Simulation summary

compound	case	functional	remark	result
amorphous Al2O3 film surface with an areal OH density of 7.2/nm²	reaction [C2H3O2]* + Mo(cht)(CO)3 → [C2H3O2]Mo(cht)(CO)2* + CO (Mo(cht)(CO)3 = tricarbonyl(cycloheptatriene)molybdenum) at a full inhibitor layer of acetic acid (bound by AcOH + OH* → C2H3O2* + H2O; 5.4 per nm²), less one molecule per cell,, 1.11 nm² cell, gas at 10 Pa	transition-state theory on HSE06-D3(BJ)//r2SCAN+rVV10	not checked against measurements; one patch of a glass that a learned potential made; the reference layer relaxed to a lower form; the slab has a lower form; with estimated vibrations	Arrhenius activation energy of desorption of the gaseous product (250 °C) 0.18 eV; log10 of the rate constant of desorption of the gaseous product in s⁻¹ (250 °C) 12.7
methylated a-SiO2 slab modeling SiOCH, bearing 2.8 Si-CH3 groups and 1.4 OH groups per nm²	reaction O-H* + MoCp2H2 → O-MoH2(C5H5)* + CpH (MoCp2H2 = bis(cyclopentadienyl)dihydridomolybdenum), 1.45 nm² cell, gas at 10 Pa	transition-state theory on r2SCAN+rVV10	not checked against measurements; one patch of a glass that a learned potential made; the slab may have a lower form	Arrhenius activation energy of desorption of the gaseous product (250 °C) 1.34 eV; log10 of the prefactor of desorption of the gaseous product in s⁻¹ (250 °C) 19.1; log10 of the rate constant of desorption of the gaseous product in s⁻¹ (250 °C) 6.2
aminated (001) surface of monoclinic HfO2 with bridging NH2 and OH densities of 3.8 and 3.8 nm⁻², respectively	reaction NH2* + BuSH → SBu* + NH3 (BuSH = butanethiol), 1.06 nm² cell, gas at 10 Pa	transition-state theory on ωB97M-V//r2SCAN+rVV10	not checked against measurements; the slab has a lower form	Arrhenius activation energy of desorption of the gaseous product (250 °C) 0.44 eV; log10 of the rate constant of desorption of the gaseous product in s⁻¹ (250 °C) 12.0
amorphous Si3N4 with 4.3 NH2 and 4.3 NH per nm²	reaction NH2* + benzotriazole → C6H4N3* + NH3, 1.16 nm² cell, gas at 10 Pa	transition-state theory on optB88-vdW//r2SCAN+rVV10	not checked against measurements; its edge-sharing tetrahedra may be unusually reactive; one patch of a glass that a learned potential made; the slab has a lower form	Arrhenius activation energy of desorption of the gaseous product (250 °C) 0.43 eV; log10 of the rate constant of desorption of the gaseous product in s⁻¹ (250 °C) 10.7